Simulation summary

LAK on r²SCAN geometries predicts that an In atom (bonded to 6 O; 3.83 Å from the defect) at an O vacancy (charge +2; the missing O was bonded to 3 In and 1 Zn; nearest metals In at 2.1 Å, In at 2.2 Å, Zn at 2.4 Å, In at 2.8 Å and Zn at 3.5 Å) in amorphous 1:1:2 indium-gallium-zinc oxide (remark: such values missed their lab check, which had only other elements; a learned potential made the glass; includes a lasting rearrangement of the glass) has a ¹¹⁵In NQCC (C_Q) of 169 MHz.